Computed values

crystal	space group	theory	average DOS within approximately ±0.2 eV of the Fermi level [states/eV per atom]	avg. Fermi velocity v_F [10⁵ m/s]
ZrZnSn2	No. 123	r²SCAN	0.497	7.239